Calculated properties

Crystal & Space group & System & Theory & Lowest optical phonon at the zone centre (negative if imaginary) [cm⁻¹] \\
\hline
CdHg$_4$SeTe$_4$ & R3m & +1.5% biaxial strain in the (11-20) plane & DFT-PBEsol & 17.50 \\